DFT results

At the HSE06+D3(BJ) level, beta-silicon nitride (space group #176) shows a calculated widest gap near the Fermi level of 5.778 eV and a calculated gap between filled and empty levels of 5.778 eV. Measurements on Si3N4 (amorphous) find a band gap of 5.0 eV (stoichiometric).

At the HSE06 level, a neutral Na interstitial in Na6CdCl8 (space group Fm-3m) (30-atom cell) shows a calculated widest gap near the Fermi level of 3.638 eV, a calculated gap between filled and empty levels of 0.676 eV and a largest spin moment on one atom of 0.374 μB.